Simulation summary

With r²SCAN-L, we obtain for a neutral Mo vacancy defect in Mo1 Nb3 [P4/mmm] (32-atom cell, Mo-rich growth conditions) (remark: doubtful: it includes the strain energy of another functional's geometry) a ΔE_f of 2.99 eV.
Calculations on neutral Be on the Al site in Al1 Be4 Co1 [F-43m] (relative to the pure elements, supercell of 48 atoms) with TM yield a ΔE_f of 1.07 eV.
Calculations on a neutral Cu vacancy in Au4Cu [C2/m] (30-atom cell, Au-rich) with DFT-r2SCAN yield a ΔE_f of 0.45 eV.
With DFT-HSE06, we obtain for neutral Sc on the Ru site in Ga2 Ru2 Sc1 [P4/mbm] (relative to the pure elements, supercell of 30 atoms) (remark: doubtful: it includes the strain energy of another functional's geometry) a ΔE_f of 0.97 eV.
Calculations on a neutral Pt vacancy defect (site 2 of 2) in Ni1 Pt2 Si3 Ti3 [P3m1] (relative to the pure elements, supercell of 36 atoms) with SevenNet-0 (machine-learned potential) yield a ΔE_f of 2.27 eV.
Calculations on a neutral Nb vacancy defect in Co4 Nb1 Ni1 [F-43m] (relative to the pure elements, supercell of 24 atoms) with SevenNet-l3i5 (machine-learned potential) yield a ΔE_f of 3.47 eV.
Calculations on neutral O in an interstitial position in C1 Ni6 Zn2 [P4/mmm] (relative to the pure elements, supercell of 36 atoms) with DFT-HSE06 (remark: doubtful: it includes the strain energy of another functional's geometry) yield a ΔE_f of 0.46 eV.
Calculations on a neutral Zn interstitial in MgHgZnS3 [P3m1] (48-atom cell, from the pure elements) with MS-PBEl (remark: doubtful: it includes the strain energy of another functional's geometry) yield a ΔE_f of 1.39 eV.
Calculations on neutral Rh on the Sb site (site 2 of 3) in Ag1 Rh3 Sb4 Sr2 [P-4m2] (relative to the pure elements, supercell of 30 atoms) with DFT-PBEsol yield a ΔE_f of 1.54 eV.
With DFT-PBEsol, we obtain for neutral Se on the Hg site in Ga2 Hg1 Se3 Te1 [P1] (relative to the pure elements, supercell of 35 atoms) a ΔE_f of 1.61 eV.
Calculations on a neutral Mo vacancy defect (site 2 of 3) in Al10 Cu1 Mo4 Ni1 [Pmmm] (relative to the pure elements, supercell of 32 atoms) with DFT-HSE06 (remark: doubtful: it includes the strain energy of another functional's geometry) yield a ΔE_f of 2.12 eV.
With SevenNet-l3i5 (machine-learned potential), we obtain for a neutral B interstitial in Ba3Sr3AgZn2 [P31m] (27-atom cell, from the pure elements) (remark: doubtful: it relaxed to a cell whose proportions differ from the given one's by over 8%) a ΔE_f of 1.70 eV.